DFT results

We ran scalar-relativistic r²SCAN on the isolated neutral Cl–Ga diatomic system (lowest unrestricted SCF solution located) and found that its expectation value of the total spin-squared operator S² at r = 0.2 Å is 2.01, its expectation value of the total spin-squared operator S² at r = 0.25 Å is 0.00, its expectation value of the total spin-squared operator S² at r = 0.3 Å is 0.00, its expectation value of the total spin-squared operator S² at r = 0.35 Å is 0.00, its expectation value of the total spin-squared operator S² at r = 0.4 Å is 2.02 and its expectation value of the total spin-squared operator S² at r = 0.45 Å is 2.01. We ran B3LYP-D4/C-PCM with no outer waters on [Co(OH)₃(H₂O)]⁻ dissolved in water (distorted tetrahedral, quartet) and found that its shortest cobalt–hydroxide bond length is 1.943 Å, its longest Co–OH bond length is 1.948 Å and its Co–OH₂ distance is 2.186 Å.